Calculated properties

| compound | case | functional | remark | absolute out-of-plane displacement from the sheet mid-plane [angstrom] |
|---|---|---|---|---|
| one Ir adatom on free-standing monolayer 1H-MoS₂ with two S vacancies, one per face at the closest possible separation, under 4% biaxial tensile strain | as adsorbed | r2SCAN+rVV10 | this method missed its lab check | 0.66 |